Simulation summary

Ba3Pd2Sb4 (C2/m)
functional: r2SCAN+rVV10
B0: 49 GPa

Fe6Ga6Yb (Immm)
functional: r2SCAN
B0: 124 GPa

Y2GeO4(CO3) (P-1)
functional: r2SCAN
B0: 131 GPa

HfNbSnTi (P4mm)
functional: r2SCAN
B0: 126 GPa

GaSr2Zn2 (C2/m)
functional: r2SCAN
B0: 33 GPa

Ag7Ca3Zn2 (R-3m)
functional: r2SCAN
B0: 68 GPa

Re6P13 (R-3)
functional: r2SCAN
B0: 185 GPa

B2Mg3Rh4 (P2/m)
functional: r2SCAN
B0: 139 GPa

IrO6PtZn (P-31c)
functional: r2SCAN
B0: 148 GPa

Ca3Ge3In2O12 garnet
functional: r2SCAN
B0: 130 GPa

MgZrTi2 (P4mm)
functional: r2SCAN
B0: 79 GPa

FeLiMo2O8 (P-1)
functional: r2SCAN+U
B0: 53 GPa